Calculated properties

* Pb2HfTiO6 [P4mm, No. 99], +1.5% equibiaxial strain in (001): LDA (001) out-of-plane strain -1.409 %
* TiHfCN [P4/mmm, No. 123], +2.25% equibiaxial strain in (001): PBE (001) out-of-plane strain -0.867 %
* KLaZr2O6 [I-42m, No. 121], -0.8% equibiaxial strain in (001): PBE (001) out-of-plane strain 0.555 %
* Cu2PbGeS4 [I-4], +2.4% biaxial strain in the (001) plane: r2SCAN (001) out-of-plane strain -3.438 %
* Ga6InAlN8 [P-42m, No. 111], -1% equibiaxial strain in (001): PBEsol (001) out-of-plane strain 1.139 %
* Li2NbSe2 [P-4m2, No. 115], +2.4% equibiaxial strain in (001): r2SCAN (001) out-of-plane strain -2.067 %
* RuCoSnAl [P4mm, No. 99], +2% equibiaxial strain in (001): PBE (001) out-of-plane strain -1.373 %
* RbCuTe [P4/nmm, No. 129], +1% equibiaxial strain in (001): PBE (001) out-of-plane strain -1.022 %
* RbH8InN4 [P4/n, No. 85], +1.5% equibiaxial strain in (001): PBEsol (001) out-of-plane strain -1.171 %
* NbAs (niobium arsenide) [I4_1md, No. 109], +2% equibiaxial strain in (001): PBEsol (001) out-of-plane strain -2.056 %
* Co3NiSi8 [I4/mmm, No. 139], +0.75% equibiaxial strain in (001): PBEsol (001) out-of-plane strain -0.885 %
* WPt3 [I4/mmm, No. 139], -2.25% equibiaxial strain in (001): PBE (001) out-of-plane strain 2.629 %